DFT results

[PET-OMat-S (machine-learned potential)] MnCoNi6 [P4/mmm]: lowest optical phonon at the zone centre (negative if imaginary) = 145.2 cm⁻¹
[DFT-PBE] La2TiInO6 [R-3]: largest spin moment on one atom = 0.863 μB
[DFT-PBE] tetragonal Pd8PI [P-4]: formation energy = -0.2 eV/atom
[DFT-PBE] HAlO2, sheet, +2.4% uniaxial strain in its plane, at right angles to a shortest lattice vector: ionization potential = 5.8 eV
[HSE06@PBE] Mo2S3Te, sheet, +1.5% biaxial strain in its plane: calculated smallest direct gap = 1.861 eV
[DFT-PBEsol] orthorhombic ordered Sn0.5Ge0.5O2 [Cmmm], -0.75% biaxial strain in the (001) plane: calculated smallest direct gap = 1.009 eV
[DFT-PBE] cubic ordered Ni2Si0.5Ge0.5O4 [F-43m] (remark: doubtful): calculated band gap = 0.7 eV
[DFT-HSE06] VSe2, sheet, -1% biaxial strain in its plane: ionization potential = 6.2 eV